Calculated properties

r2SCAN ΔSCF on r2SCAN+rVV10 geometries gives a C atom (bonded to H, O and 2 C; one of 3 alike) of intact adsorbed Al(OiPr)3 on OH-terminated α-cristobalite SiO₂(101) bearing 4.9 single Si–OH groups per square nanometer (coverage 0.61 per nm²) (remark: not checked against measurements) a core-level C 1s binding-energy shift (relative to C bonded to H, O and 2 C in gaseous Al(OiPr)3) of -0.37 eV, an initial-state part of the C 1s shift (relative to C bonded to H, O and 2 C in gaseous Al(OiPr)3) of 0.15 eV and a final-state (screening) part of the C 1s shift (relative to C bonded to H, O and 2 C in gaseous Al(OiPr)3) of -0.52 eV.

DD-r2SCAN gives an Al_Si-Oᵢ pair in Si (in its lowest form at each charge) a transition level above valence band (+1/-1) of 0.17 eV, a pressure coefficient of the transition level's height above the valence band (+1/-1) of 23 meV/GPa and a pressure coefficient of the transition level's depth below the conduction band (+1/-1) of -40 meV/GPa.

HSE06 on r2SCAN geometries predicts that an In atom (bonded to 6 O; 2.59 Å from the defect) at interstitial H (charge -1; as a hydroxyl; nearest metals In at 2.6 Å, Ga at 2.6 Å, In at 2.8 Å, In at 2.8 Å and In at 3.1 Å) in amorphous In-Ga oxide (In:Ga = 3:1) (remark: such values missed their lab check, which had only other elements; a learned potential made the glass; it may ionize in a larger cell; metals trap two of the electrons, and in HSE06 such forms are almost never as stable as charge +1; includes a lasting rearrangement of the glass) has a quadrupole coupling C_Q of ¹¹⁵In of -225 MHz.

r2SCAN+rVV10//rev-vdW-DF2 predicts that MoCl₄ on Cl/Mo(110) at an Cl precoverage of 5.3 atoms/nm² (1.12 nm² cell) (remark: the same calculation in rev-vdW-DF2 missed its lab check on clean surfaces; the layer rearranges into a higher form than its reference, and a lower one may exist; it may split as it lands; an adsorbed state may be short-lived) has a change in adsorption energy from the clean surface (positive if weaker) of 1.43 eV.

r2SCAN+rVV10 predicts that a C atom (in C4H10O3P; bonded to 2 H, C and P) of reacted BuPO3H2 (split into C4H10O3P (on Hf) and H (on O)) on hydroxylated monoclinic HfO2(-111), with 2.3 terminal OH and 2.3 bridging OH per nm² (coverage 0.76 per nm²) (remark: other products may be lower) has a bond length C-H of 1.09 Å, a bond length C-C of 1.53 Å, a bond length C-P of 1.79 Å and a height above the adsorbate-free surface's top heavy atom of 2.5 Å.

r2SCAN ΔSCF on r2SCAN+rVV10 geometries predicts that a C atom (in C5MoO5; bonded to O and Mo; C-O 1.15 Å, C-Mo 2.04 Å; one of 4 alike) of the adsorbed product of the step Mo(CO)6 → Mo(CO)5* + CO on Si₃N₄(0001) (β phase, NH₂: 6.0 nm⁻², NH: 6.0 nm⁻²) (coverage 0.67 per nm²) (remark: its lab check passed, but had no case like this; the product may have lower forms) has a core-level C 1s binding energy (from the vacuum level of the adsorbate-free surface, calibrated to one measured line) of 290.84 eV.

PBE0-D3(BJ)//ωB97X-D3(BJ) gives gaseous Hf(OiPr)⁺ (singlet, cation of: isopropoxohafnium) an electronic energy of the triplet relative to the singlet of 0.36 eV.

HSE06 ΔSCF predicts that the mean line of the regular Si atoms inside the amorphous Si3N4 in a stack of SiO2 on Si3N4 (model 2) (remark: one small model of the interface) has a core-level Si 2p binding energy (from the valence band maximum of amorphous Si3N4, calibrated to one measured line) of 100.48 eV.

HSE06 on r2SCAN+rVV10 geometries predicts that zinc-blende AlN doped with 12.5% Be on the cation sublattice and compensated by 4.17% vacancies on the N sublattice (stress-free, one quasi-random Al42Be6N46 cell) (remark: this method missed its lab check) has a calculated band gap (counting any defect levels) of 2.97 eV.

ωB97M-V/SMD//B3LYP-D4 gives the aqueous-phase reaction between Si(OH)(NH₂)₃ and H₂O forming NH₃ and Si(OH)₂(NH₂)₂ (undissociated molecules at 1 mol/L in pure water, no explicit solvent) (remark: checked against only a few measurements) a Gibbs energy of reaction at 25 °C of -50.6 kJ/mol and an electronic energy of reaction of -40.5 kJ/mol.

harmonic transition-state theory on rev-vdW-DF2 predicts that dissociation of adsorbed CH₃C(CH₃)O into CH₃CCH₃* and O* on Si-terminated C54 TiSi₂(111) (remark: this method missed its lab check on barriers) has a log10 of the forward rate constant in s⁻¹ (200 °C) of 8.1, a log10 of the forward rate constant in s⁻¹ (300 °C) of 9.0, a log10 of the forward rate constant in s⁻¹ (400 °C) of 9.7, a log10 of the backward rate constant in s⁻¹ (300 °C, per site at unit coverages) of 3.6 and a log10 of the reaction probability per collision from the gas (300 °C) of -0.3.

r2SCAN+rVV10 predicts that the reaction O-H* + MoO2Cl2 → O-MoO2Cl* + HCl at a full inhibitor layer of trichloro(propyl)silane (bound by Si(nPr)Cl3 + H* → SiC3H7Cl2* + HCl; 2.7 per nm²), less one molecule per cell, on amorphous Al₂O₃ with 7.2 OH/nm² (1.11 nm² cell) (remark: not checked against measurements; a higher saddle may lie on the way; one patch of a glass that a learned potential made; the slab has a lower form) has a transition-state energy (relative to the separated reactants) of -0.37 eV and an activation barrier (from the adsorbed state) of 0.76 eV.

r2SCAN meta-GGA gives an O atom (bonded to 1 In and 3 Ga; 3.68 Å from the defect) at an O vacancy holding one H (charge -1; as H on metal; the missing O was bonded to 1 In, 1 Ga and 1 Zn; nearest metals Zn at 1.5 Å, Ga at 2.0 Å, In at 2.8 Å, In at 3.2 Å and Ga at 3.3 Å) in amorphous InGaZnO4 (cooled at 270 K/ps) (remark: such values missed their lab check; a learned potential made the glass; it may ionize in a larger cell; metals trap two of the electrons, and in HSE06 such forms are almost never as stable as charge +1) a quadrupole coupling C_Q of ¹⁷O of 2.05 MHz and a field-gradient asymmetry η of 0.51.

r2SCAN+rVV10//rev-vdW-DF2 predicts that SiH* → H* + Si* on Ru(101̄5) (remark: not checked against measurements) has a reaction energy (each species adsorbed separately) of -0.44 eV.

r2SCAN-D4//PBE0-D3(BJ) predicts that the gas-phase reaction La(tBu)3 → La(tBu)2 + tBu (remark: not checked against measurements) has a bond dissociation enthalpy at 298 K of 206.1 kJ/mol.

transition-state theory on r2SCAN+rVV10 predicts that the reaction RuO4 → RuO3* + O* at a full inhibitor layer of bis(dimethylamino)dimethylsilane (bound by SiMe2(NMe2)2 → SiC4H12N* + C2H6N*; 1.1 per nm²), less one molecule per cell, on TiN (100), bare (1.78 nm² cell, gas at 10 Pa) (remark: not checked against measurements; from a constrained structure, not a true saddle; its electronic state is in doubt; other bonds change too; with estimated vibrations) has a log10 of the net rate per site in s⁻¹, ignoring competing reactions (150 °C) of 4.3, a log10 of the net rate per site in s⁻¹, ignoring competing reactions (250 °C) of 4.3 and a log10 of the net rate per site in s⁻¹, ignoring competing reactions (350 °C) of 4.2.